DFT results

ωB97M-V//r2SCAN+rVV10 predicts that the reaction Ge-H* + AlCl3 → Ge-AlCl2* + HCl (ligand exchange on a hydrogen-ended surface) on H-terminated Ge(100)-(2×1) with one H per dimer atom (periodic surface cell, 1.28 nm²) (remark: not checked against measurements) has an adsorption energy prior to reaction, negative for binding of -0.91 eV.

HSE06-D3(BJ)//r2SCAN+rVV10 with a ωB97M-V cluster correction gives the etch step (*Si)(*SiF)SiF2 + HCl(g) → (*Si)SiClF2 + *SiHF (HCl breaking the Si-Si chain bond; once the site has reacted with 1 F2) on fluorine-terminated silicon (110) with one Si-F bond per top-layer atom (supercell cross-section 1.25 nm²) (remark: not checked against measurements) a pre-reaction adsorption energy (negative = favorable) of -0.25 eV and a reaction energy from separated reactants to product of -0.48 eV.

ωB97M-V//r2SCAN+rVV10 predicts that the reaction O-SnCl* + Sb(SiMe3)3 → O-Sn(Sb(SiMe3)2)* + SiMe3Cl (ligand swap with a co-reactant; following O-H* + SnCl2 → O-SnCl* + HCl; the grafted Sn is bonded to one O and one OH of the surface) on alpha-cristobalite SiO2 (101) surface, single silanol coverage 4.9 /nm² (periodic surface cell, 1.63 nm²) (remark: not checked against measurements) has an adsorption energy prior to reaction, negative for binding of -1.17 eV, an energy of the separated products relative to the separated reactants of -0.37 eV, a pre-desorption reaction energy, from separated reactants to adsorbed products of -0.69 eV and a desorption energy E_des (gaseous product) of 0.31 eV.

RPBE//r2SCAN+rVV10 predicts that the etch step (*N)3SiF + CF4(g) → (*N)2SiF2 + *N(CF3) (CF4 breaking the Si-N back bond) on amorphous Si3N4 surface with 4.3 F/nm² and 4.3 NH/nm² (1.16 nm² slab cell, reaction at the Si with starting bonds of 1.58 Å to F and 1.73, 1.77 and 1.80 Å to N, of which the 1.73 Å one is cleaved) (remark: not checked against measurements; one patch of a glass that a learned potential made; one site of one small amorphous model; the surface is metastable, as it has a lower form) has a pre-reaction adsorption energy (negative = favorable) of 0.13 eV and an E(product) − E(separated reactants) at the best site found of 0.22 eV.